Computed values

| formula | system | method | remark | nuclear quadrupole coupling constant C_Q of ¹⁷O [MHz] | EFG tensor asymmetry |
|---|---|---|---|---|---|
| melt-quenched amorphous InGaZnO4 (quench rate 270 K/ps) | O atom (bonded to 1 In, 1 Ga and 1 Zn; 2.88 Å from the defect) at interstitial H (charge -1; as H on metal; nearest metals Ga at 1.6 Å, Ga at 2.0 Å, In at 2.6 Å, Zn at 3.5 Å and Zn at 3.5 Å) | DFT-r2SCAN | such values missed their lab check; a learned potential made the glass; usually not the lowest form at this charge | -5.83 | 0.71 |